Simulation summary

Calculations on a (0001)-oriented surface of TaPt3 [P63/mmc] with DFT-r2SCAN yield a surface formation energy of 1.90 J m-2.
Calculations on a (110)-oriented surface of Ba6La2Ga4O15 [Cc] with DFT-r2SCAN yield a surface formation energy of 0.91 J m-2.
With r2SCAN+rVV10, we obtain for a (120)-oriented surface of Ba2ZnSb2 [Ibam] a surface formation energy of 0.58 J m-2.
Calculations on a (100)-oriented surface of Hg3BeTe4 [P-43m] with DFT-r2SCAN yield a surface formation energy of 0.16 J m-2.
Calculations on the (111) surface of CrB-type YGe [Cmcm] with DFT-r2SCAN yield a surface formation energy of 1.01 J m-2.
With r2SCAN+U, we obtain for the (110) surface of CuNbO3F [P-1] a surface formation energy of 0.66 J m-2.
Calculations on a (31-1)-oriented surface of Fe8Ni [C2/m] with DFT-r2SCAN yield a surface formation energy of 2.60 J m-2.
With DFT-r2SCAN, we obtain for the (111) surface of UFeGa5 [P4/mmm] a surface formation energy of 1.61 J m-2.
With DFT-r2SCAN, we obtain for a (110)-oriented surface of In5Si [Cmmm] a surface formation energy of 0.36 J m-2.
Calculations on a (102)-oriented surface of ZnAl2SiN4 [I-42m] with DFT-r2SCAN yield a surface formation energy of 2.47 J m-2.
Calculations on a (301)-oriented surface of Sr3Nb4O12 [Im-3] with DFT-r2SCAN yield a surface formation energy of 1.35 J m-2.
Calculations on a (10-13)-oriented surface of MgNbN2 [P63/mmc] with DFT-r2SCAN yield a surface formation energy of 2.18 J m-2.
With DFT-PBEsol, we obtain for a (111)-oriented surface of Pd9ZnSb2 [P4/mmm] a surface formation energy of 1.57 J m-2.
With r2SCAN+rVV10, we obtain for the (10-11) surface of 8H-SiC [P63mc] (remark: may be polar) a surface formation energy of 3.94 J m-2. When SiC (hexagonal, P63mc) is measured, the mean surface energy is 3 J/m².
Calculations on a (001)-oriented surface of CsI5 [Cmcm] with r2SCAN+rVV10 yield a surface formation energy of 0.14 J m-2.
With DFT-r2SCAN, we obtain for a (01-15)-oriented surface of double perovskite La2MgGeO6 a surface formation energy of 1.43 J m-2.
Calculations on a (100)-oriented surface of MgCd2Se2S [Cmc21] with r2SCAN+rVV10 yield a surface formation energy of 0.47 J m-2.
With DFT-r2SCAN, we obtain for the (01-18) surface of Y2Hf2N3 [R-3m] a surface formation energy of 1.22 J m-2.
With DFT-r2SCAN, we obtain for a (001)-oriented surface of Co3P [I-4] a surface formation energy of 1.89 J m-2.
With r2SCAN+rVV10, we obtain for a (100)-oriented surface of olivine-type MgAl2S4 a surface formation energy of 0.71 J m-2.
Calculations on the (210) surface of OsGe32Si31 [P-43m] with DFT-r2SCAN (remark: may be polar) yield a surface formation energy of 1.36 J m-2.
With DFT-r2SCAN, we obtain for a (111)-oriented surface of FeCo5 [Cmmm] a surface formation energy of 2.70 J m-2.
Calculations on a (021)-oriented surface of Nd3Ir [Pnma] with DFT-r2SCAN yield a surface formation energy of 0.95 J m-2.
With DFT-r2SCAN, we obtain for a (11-20)-oriented surface of Ag3AsSe3 [R3c] a surface formation energy of 0.28 J m-2.